Calculations on an O atom (bonded to 1 In, 1 Ga and 2 Zn; 3.69 Å from the defect) at an O vacancy holding one H (charge +1; as H on metal; the missing O was bonded to 1 In, 1 Ga and 1 Zn; nearest metals In at 1.7 Å, Ga at 2.1 Å, Zn at 2.2 Å, Zn at 2.8 Å and Ga at 3.0 Å) in non-crystalline InGaZnO4 formed by cooling at 3 kelvin per picosecond with r2SCAN meta-GGA (remark: such values missed their lab check; a learned potential made the glass; the sign means little, as η is near 1) yield a quadrupole coupling C_Q of ¹⁷O of -1.72 MHz and a field-gradient asymmetry η of 0.98.